HgTl2S2 (P-1) / r²SCAN / shear modulus 6 GPa / E-modulus 15 GPa
Sb2SeS2 (Pnma) / r2SCAN+rVV10 / shear modulus 15 GPa / E-modulus 37 GPa
Ba6SrZr(BO3)6 (R-3) / r²SCAN / shear modulus 35 GPa / E-modulus 89 GPa
IrTe3 (P21/c) / r2SCAN+rVV10 / shear modulus 48 GPa / E-modulus 118 GPa